First-principles data

## Mg3ZnIn2 (P4/mmm), (110) surface, 8.9 Å film
WC results
remark: doubtful: it includes the strain energy of another functional's geometry
γ$_{surf}$: 0.8 J m⁻²

## ordered PbS$_{0.5}$Se$_{0.25}$Te$_{0.25}$ (R$\bar{3}$m, No. 166), (10$\bar{1}$0) surface, film 6.2 angstroms in thickness
SOGGA results
remark: doubtful: it includes the strain energy of another functional's geometry
γ$_{surf}$: 0.5 J m⁻²

## SrNbO$_3$ (R$\bar{3}$c, No. 167), (11$\bar{2}$0) surface, film 11.4 angstroms in thickness
HSE06 results
remark: doubtful: it includes the strain energy of another functional's geometry
γ$_{surf}$: 1.3 J m⁻²

## SrPd$_2$Al (Pmmn, No. 59), (010) surface, film 10.3 angstroms in thickness
HSE06 results
remark: doubtful: it includes the strain energy of another functional's geometry
γ$_{surf}$: 1.0 J m⁻²

## LaRu (P6$_3$/mmc, No. 194), (11$\bar{2}$0) surface, film 7.3 angstroms in thickness
HISS results
remark: doubtful: it includes the strain energy of another functional's geometry
γ$_{surf}$: 1.3 J m⁻²

## Na2BaSiSe4 (I-42m), (100) surface, 11.1 Å film
SCAN+rVV10 results
remark: doubtful: it includes the strain energy of another functional's geometry
γ$_{surf}$: 0.4 J m⁻²

## beryllium diphosphide (BeP$_2$) (P4$_1$2$_1$2, No. 92), (001) surface, film 4.2 angstroms in thickness
HSE06 results
γ$_{surf}$: 0.8 J m⁻²

## Sc$_2$CSe (R3m, No. 160), (11$\bar{2}$0) surface, film 5.6 angstroms in thickness
LDA results
γ$_{surf}$: 0.9 J m⁻²

## Nb2VMo (F-43m), (110) surface, 6.7 Å film
vdW-DF3-opt1 results
remark: doubtful: it includes the strain energy of another functional's geometry
γ$_{surf}$: 2.7 J m⁻²

## TiTaSn (I4/mmm, No. 139), (001) surface, film 14.6 angstroms in thickness
PBEsol results
γ$_{surf}$: 1.0 J m⁻²

## η-AuSn$_4$ (Ccce, No. 68), (010) surface, film 17.6 angstroms in thickness
r2SCAN+D3(BJ)+SOC results
γ$_{surf}$: 0.6 J m⁻²

## ordered BaSe$_{0.5}$Te$_{0.5}$ (P4/mmm, No. 123), (110) surface, film 6.8 angstroms in thickness
PBEsol results
γ$_{surf}$: 0.3 J m⁻²

## Sc$_2$NiAl$_4$Si$_2$ (I4/mmm, No. 139), (001) surface, film 9.3 angstroms in thickness
r2SCAN results
γ$_{surf}$: 1.3 J m⁻²

## YPdBC (P4/nmm, No. 129), (100) surface, film 9.3 angstroms in thickness
r2SCAN+D3(BJ) results
γ$_{surf}$: 2.2 J m⁻²

## tristrontium diarsenide (Sr$_3$As$_2$) (Immm, No. 71), (100) surface, film 13.7 angstroms in thickness
HISS results
remark: doubtful: it includes the strain energy of another functional's geometry
γ$_{surf}$: 0.8 J m⁻²

## NiCu4Al2 (R3m), (11-20) surface, 5.3 Å film
HSE06 results
remark: doubtful: it includes the strain energy of another functional's geometry
γ$_{surf}$: 1.4 J m⁻²